{"compound": "La2O3(0001) (hexagonal, hydroxylated, 10.0 OH/nm²)", "system": "surface O atom (bonded to 5 La; 3.2 Å below the adsorbate-free surface's top heavy atom) beside the adsorbed product of the step O-H* + O-Hf(C5H5)(NMe2)2* → (O)2Hf(C5H5)(NMe2)* + HNMe2 (earlier: HfCp(NMe2)3 binds at O-H and loses NMe2 as HNMe2), coverage 0.83 per nm²", "method": "r2SCAN ΔSCF on r2SCAN+rVV10 geometries", "remark": "its lab check passed, but had no case like this; one of several forms of this termination; the surface is metastable, as it has a lower form; the substrate's O line converged slowly; the product may have lower forms", "initial-state part of the O 1s shift (relative to the substrate's own line) [eV]": -0.21}
{"compound": "clean monoclinic ZrO2(-111) slab", "system": "O atom (bonded to 2 O, and to Zr of the surface) of intact adsorbed O3, coverage 0.75 per nm²", "method": "r2SCAN ΔSCF on r2SCAN+rVV10 geometries", "remark": "its lab check passed, but had no case like this", "initial-state part of the O 1s shift (relative to the substrate's own line) [eV]": 4.43}
{"compound": "clean monoclinic HfO2(001) slab", "system": "O atom (in HO2; bonded to H and O, and to Hf of the surface; donating an H bond to O) of reacted H2O2 (split into HO2 (on Hf) and H (on O)), coverage 0.95 per nm²", "method": "r2SCAN ΔSCF on r2SCAN+rVV10 geometries", "remark": "not checked against measurements; the surface is metastable, as it has a lower form; other products may be lower", "initial-state part of the O 1s shift (relative to O bonded to H and O in gaseous H2O2) [eV]": 1.19}
{"compound": "amorphous HfO2 on monolayer WS2", "system": "O atom (bonded to 2 Hf at 1.92 to 1.98 Å with an angle of 116°; 2.4 Å from the defect's centre; 1.2 Å into the amorphous HfO2 from the interface) at an O vacancy (charge +1; spin moment 1 μB; 3.2 Å into the amorphous HfO2 from the interface) in a stack", "method": "PBEsol ΔSCF on HSE06+D3(BJ) geometries", "remark": "atoms' shifts narrowly missed their lab check; one small model of the interface", "initial-state part of the O 1s shift (relative to the mean line inside the amorphous HfO2 without the defect) [eV]": -0.18, "final-state (screening) part of the O 1s shift (relative to the mean line inside the amorphous HfO2 without the defect) [eV]": -0.26}